crystal  space group  case  experiment  method  result
antiperovskite Co₃PdN  -  substitutional nickel on the palladium site, 1 in 8  -  DFT (PBEsol)  DOS within ~0.4 eV of EF 1.109 states/eV per atom; spin polarisation in the vicinity of the Fermi level -57.35 %; total spin moment ms of the cell 38.98 μ_B; highest spin magnetic moment among all atomic sites 1.467 μ_B
Ti₂Ag  I4/mmm, No. 139  substitutional arsenic on the titanium site, 1 in 18  -  DFT (PBEsol)  DOS within ~0.4 eV of EF 0.846 states/eV per atom
Y6RuRh5  Cmmm  neutral Y-on-Rh antisite (site 1 of 3), 36-atom cell  -  r2SCAN meta-GGA  DOS within ~0.4 eV of EF 0.431 states/eV per atom
rock-salt UBi  -  -  ordered moment = 3 μB (for U, neutron diffraction)  DFT (PBEsol)  DOS within ~0.4 eV of EF 3.508 states/eV per atom; spin polarisation in the vicinity of the Fermi level 87.48 %; highest spin magnetic moment among all atomic sites 2.385 μ_B
Zr8N7  C2/m  O substituting for N (site 4 of 4), 1 in 14  -  HSE06 hybrid DFT  DOS within ~0.4 eV of EF 0.297 states/eV per atom
ordered Sn₀.₂₅Ge₀.₇₅  P3m1, No. 156  neutral tin antisite on the germanium site (site 2 of 6), 32-atom cell  -  DFT-LDA  DOS within ~0.4 eV of EF 0.147 states/eV per atom
WSi₂C₃  P3m1, No. 156  substitutional nitrogen on the carbon site (next to 4 Si), 1 in 12  -  BEEF-vdW  DOS within ~0.4 eV of EF 0.361 states/eV per atom
B1 NbC  -  substitutional indium on the niobium site, 1 in 16  -  r2SCAN+SOC  DOS within ~0.4 eV of EF 0.355 states/eV per atom